DFT results

formula	space group	system	functional	result	measured
NaCu2Ta4O12	#71	-	HSE06 hybrid DFT	total magnetic moment per atom 0.05 μ_B/atom	-
Zn4Be12Se15	I-43m	-	r2SCAN+rVV10	modulus of rigidity (G) 49 GPa; Young modulus 121 GPa	-
AgMgSiTe3	C2/m	-	r2SCAN+rVV10	computed band gap 1.44 eV	-
TaBe (0 4 1) surface	#63	-	r2SCAN meta-GGA	workfunction 4.56 eV	-
Hf2HgSnB3 (0001) surface	#164	-	r2SCAN meta-GGA	surface energy per unit area 0.03 J/m²	-
L21 ScCu2Al	-	-	r2SCAN meta-GGA	Fermi velocity (RMS average) 6.58 10⁵ m/s	-
Ba2GaGeN (0 0 1) surface	#11	-	r2SCAN+rVV10	surface energy per unit area 0.66 J/m²	-
BaCH4	#62	-	r2SCAN meta-GGA	ρ_calc 3.44 g/cm³; formation energy ΔE_cp relative to the most competing phases 102 meV/atom; E_coh 3.49 eV per atom	-
ZrAlCN	#156	-	r2SCAN meta-GGA	ρ_calc 4.88 g/cm³; formation energy ΔE_cp relative to the most competing phases 257 meV/atom; E_coh 6.48 eV per atom	-
Li2Mg27Zn8Hf2O40	#1	-	r2SCAN meta-GGA	incompressibility 164 GPa	-
Mg27TeSe26	#216	-	HSEsol	mean atomic volume 26.1 Å³/atom	-
Si5C4	#115	-	r2SCAN meta-GGA	mean atomic volume 11.6 Å³/atom	-
Pt3Ga2Si4	C2/m	-	r2SCAN meta-GGA	mean atomic volume 16.3 Å³/atom	-
BaFe2Co	Cmcm	-	r2SCAN meta-GGA	modulus of rigidity (G) 9 GPa; Young modulus 24 GPa	-
MgS5Br4	P1	-	r2SCAN+rVV10	ρ_calc 2.92 g/cm³; formation energy ΔE_cp relative to the most competing phases 73 meV/atom; E_coh 2.75 eV per atom	-
MgAlGe	#62	-	r2SCAN meta-GGA	formation energy -0.08 eV per atom	-
TcTe7S4O27F	#1	compare: mixture	DFT-LDA	DFT-LDA atomic volume 13.48 Å³/atom; energy of formation ΔE_f (DFT-LDA) -1.433 eV per atom; maximum local magnetic moment (LDA) 2.00 μ_B	-
CuMgBeInTe4	Pc	-	r2SCAN+rVV10	mean atomic volume 28.6 Å³/atom	-
AgBi6Zr6S19Cl5	#11	-	r2SCAN+rVV10	mean specific surface energy of the Wulff polyhedron 0.29 J/m²; area fraction of the dominant facet family in the Wulff shape 31 %; equilibrium crystal shape (ECS) flatness 1.2; elongation of the equilibrium crystal shape 2.48; sphericity of the equilibrium crystal shape 0.80; energy of formation of a 5 nm nanocrystal -1.131 eV per atom	-
K15Sc7Ir8O30	#12	-	the study of doping limits (r2SCAN, against HSE06's band edges)	p-type Fermi-level pinning energy above the valence-band maximum -1.39 eV; n-type doping limit (E_CBM − E_F) 3.05 eV	-
K3Mn2H2F5	#71	-	HSE06 hybrid DFT	computed band gap 4.66 eV	-
Ac3BSe6	#36	-	r2SCAN meta-GGA	mean atomic volume 30.7 Å³/atom	-
Ba3Sr6Mg6Cu6As4P8 (0 1 1) surface	#12	-	r2SCAN meta-GGA	surface energy per unit area 0.82 J/m²	-
PdGeSb (1 0 0) surface	#14	sites: 2	RPA, on RPBE's structures	RPA adsorption energy of H 0.15 eV; ΔE_ads of CO at the RPA level -0.40 eV; atomic hydrogen adsorption energy minus CO adsorption energy within the random-phase approximation (RPA) 0.56 eV	-
Ca2La4CoGe5	P21/m	(001) surface	RPBE	N adsorption energy (RPBE) -1.60 eV	-
AlB2-type yttrium diboride	#191	-	r2SCAN+rVV10	total magnetic moment per atom 0.00 μ_B/atom	-
Ca7Mn8Si17O48	#1	neutral V_Si defect	r2SCAN+U	total magnetic moment change ΔM upon vacancy formation 0.00 μ_B	-
VNiB	Cmcm	(111) surface, no spin	r2SCAN meta-GGA	surface energy per unit area 2.83 J/m²	-
CdSiP2	Pna21	-	QSGW with the vertex	quasiparticle band gap from QSGW including vertex corrections 2.54 eV; smallest direct gap in vertex-corrected quasiparticle self-consistent GW 2.64 eV	CdSiP2 (I-42d): band gap 2.2 eV; CdSiP2 (chalcopyrite, I-42d): smallest direct gap 2.75 eV (300 K, A, B, C transitions unresolved, electroreflectance)
Cu12Cd6Sn5MoTe18Se5Br	P1	-	r2SCAN+rVV10	modulus of rigidity (G) 17 GPa; Young modulus 47 GPa	-
CoAu7Bi6Sb10 (10-11) surface	#148	no spin	r2SCAN meta-GGA	surface energy per unit area 0.57 J/m²	-
Co2CuTe	#164	-	r2SCAN meta-GGA	incompressibility 45 GPa	-